DFT results

Within rev-vdW-DF2, the band of the O-H stretch of hydrogen-bonded OH bonded to Si (one mode per cell) at the reacting site before the step Al-O-H* + Hf(NMe2)4 → Al-O-Hf(NMe2)3* + HNMe2 (earlier: AlMe3 monomer binds at O-H and loses Me as CH4, then H2O replaces the grafted group's Me with OH, releasing CH4 (twice)) on (101) surface of α-cristobalite SiO₂ with 4.9 Q³ silanols/nm² (cell area 1.6 nm²) is found to have a d_avg of the bonds involved in the stretching mode of 1.004 Å.